CuGa2Te4 (I-42m), initial structure Fmm2 | r²SCAN | elastic constant C33 52.05 GPa | elastic constant C44 23.53 GPa | Poisson's ratio (Hill average) 0.291 | longitudinal speed of sound in a polycrystal 3.189 km/s | transverse speed of sound in a polycrystal 1.732 km/s | elastic Debye temperature 186.3 K
Au4Co3IrTe8 (R-3m) | GGA-PBEsol | elastic constant C33 251.8 GPa | elastic constant C44 8.63 GPa | Poisson's ratio (Hill average) 0.383 | longitudinal speed of sound in a polycrystal 3.358 km/s | transverse speed of sound in a polycrystal 1.462 km/s | elastic Debye temperature 169.5 K
BeAg2GeS4 (I-42m) | GGA-PBEsol | elastic constant C33 123.6 GPa | elastic constant C44 34.40 GPa | Poisson's ratio (Hill average) 0.340 | longitudinal speed of sound in a polycrystal 4.883 km/s | transverse speed of sound in a polycrystal 2.407 km/s | elastic Debye temperature 300.5 K
CaTaNO2 (P4mm) | HISS+SOC | elastic constant C33 83.91 GPa | elastic constant C44 68.15 GPa | Poisson's ratio (Hill average) 0.280 | longitudinal speed of sound in a polycrystal 5.330 km/s | transverse speed of sound in a polycrystal 2.946 km/s | elastic Debye temperature 414.3 K